Computed values

Crystal	Space group	Case	Method	Remark	Result	experiment
rock salt TiN	-	Bi_Ti, site fraction 1/16	TPSS	-	electronic DOS in a window of about ±0.4 eV centered on the Fermi energy 0.375 states/eV per atom	-
Zr2CN(110) slab	P4/mmm	9.2 Å thick film	DFT (LDA)	-	electronic DOS in a window of about ±0.2 eV centered on the Fermi energy 0.208 states/eV per atom	-
TiSSe	-	Br substituting for Se in a sheet, 25% Br	DFT-r2SCAN	doubtful	workfunction 5.07 eV	-
Pd5InAs	P4/mmm	Ga substituting for As, 1 in 4	DFT-PBE	-	ΔE_sub -0.06 eV	-
BiSbSeTe2	P1	V_Te× (next to 3 Bi and 3 Sb), supercell of 30 atoms	HSE06@PBE	-	calculated largest E_g near the Fermi energy 0.492 eV; calculated HOMO-LUMO energy gap ΔE_HL 0.492 eV	-
Cu2InAlO4	P-3m1	-	DFT-PBEsol	-	low-frequency dielectric constant 9.5	-
ordered Sn0.5Ge0.25Si0.25(11-20) slab	P3m1	H-terminated 6.4 Å slab	DFT-PBEsol	-	surface energy γ relative to the bulk crystal and gas-phase H2 0.092 J/m^2	-
intermetallic Ru2CoNiAl4	Cmmm	-	DFT-r2SCAN	-	electronic DOS in a window of about ±0.4 eV centered on the Fermi energy 0.450 states/eV per atom	-
O3-NaCoO2(11-20) slab	R-3m	7.3 Å thick film	MACE-MPA-0 (machine-learned potential)	-	E_surf 0.99 J/m^2	-
YInN2	P4/nmm	(100) surface, 8.6 Å film	SevenNet-0 (machine-learned potential)	-	E_surf 1.54 J/m^2	-
cobalt nickel silicide (CoNi2Si6)	I4/mmm	(100)-oriented surface, 3.8 Å thick film	PW91	-	workfunction 4.40 eV	-
hcp Mg	P63/mmc	(0001) surface, 7.7 Å film	PET-OMat-S (machine-learned potential)	-	E_surf 0.54 J/m^2	Mg (P63/mmc): mean surface energy 0.79 J/m²
palladium telluride (PdTe2)	P-3m1	-	DFT-PBEsol	-	electronic DOS in a window of about ±0.2 eV centered on the Fermi energy 0.490 states/eV per atom	-
magnesium platinum silicide (Mg2PtSi)	P63/mmc	(10-10)-oriented surface, 7.4 Å thick film	DFT (LDA)	-	calculated bandgap energy 0.00 eV	-
hafnium tin selenide (HfSnSe4)	C2/m	2D sheet, layer count 2	optB86b-vdW	-	workfunction 6.00 eV	-
CdSn2Cl6	P-31m	-	PET-OMat-S (machine-learned potential)	-	C11 38.44 GPa; C12 38.66 GPa; C13 27.28 GPa; C33 38.90 GPa; C44 -5.72 GPa	-